Computed values

clean Si(001)-2×1, calculated in a cell of four dimers, reaction SiH2Cl2(g) → SiHCl2* + H* (dissociative adsorption) at the two atoms of one dimer (bare Si and bare Si), 1.18 nm² cell
functional: RPBE//r2SCAN+rVV10
remark: not checked against measurements
E_ads before reaction (negative = bound): 0.09 eV
reaction energy from separated reactants to product: -1.61 eV

α-cristobalite SiO2(101) with 4.9 single silanols per nm², reaction O-H* + AlHMe2 → O-AlMe2* + H2 (first ligand exchange), 1.63 nm² cell
functional: RPBE//r2SCAN+rVV10
remark: not checked against measurements
adsorption energy E_ads of the reactant (negative = exothermic): -0.60 eV
ΔE from infinitely separated reactants to infinitely separated products: -1.47 eV
reaction energy at the best site found, after byproduct desorption and relative to the separated reactants: -1.64 eV
net energy change for adsorption plus surface reaction, starting from separated reactants and excluding product desorption: -1.47 eV
energy of desorption of the volatile reaction product: -0.01 eV

Ge(100)-(2×1) with each dimer carrying OH on one atom and H on the other, OH always on the same side of the row, reaction O-H* + SiMe3(NMe2) → O-SiMe3* + HNMe2 (first ligand exchange), surface cell area 1.28 nm²
functional: ωB97M-V//r2SCAN+rVV10 with a CCSD(T) cluster correction
remark: not checked against measurements
E_ads before reaction (negative = bound): -0.81 eV
reaction energy after desorption of the gaseous product, relative to the separated reactants: -0.96 eV
E_rxn with the gaseous product still adsorbed, relative to the separated reactants: -1.31 eV
desorption energy of the volatile product: 0.35 eV

β-Si₃N₄(0001) substrate with reactive-site densities of 6.0 NH₂/nm² and 6.0 NH/nm², reaction N-H* + SiMe3(OMe) → N-SiMe3* + MeOH (first ligand exchange), surface cell area 1.50 nm²
functional: ωB97M-V//r2SCAN+rVV10
remark: not checked against measurements
E_ads before reaction (negative = bound): -0.51 eV
reaction energy after desorption of the gaseous product, relative to the separated reactants: 0.15 eV
E_rxn with the gaseous product still adsorbed, relative to the separated reactants: -0.10 eV
desorption energy of the volatile product: 0.25 eV

otherwise hydrogen-terminated silicon (001)-(2×1) with one carbon atom in the nearest equivalent top site not bonded to the reaction site, reaction Ge2H6(g) → GeH3* + GeH3* (dissociative adsorption) at the two atoms of one dimer (bare Si and bare Si), surface cell area 2.36 nm²
functional: HSE06-D3(BJ)//r2SCAN+rVV10 with a ωB97M-V cluster correction
remark: not checked against measurements
E_ads before reaction (negative = bound): -0.56 eV

clean Si(001)-(2×1) surface, reaction SbH3(g) → SbH2* + H* (dissociative adsorption; SbH2 goes to the Ge atom and H to the Si atom) at neighbouring atoms of two dimers in one row (bare Si and bare Ge), surface cell area 2.36 nm²
functional: HSE06-D3(BJ)//r2SCAN+rVV10
remark: not checked against measurements; the adsorbed state is at another site
E_ads before reaction (negative = bound): -1.24 eV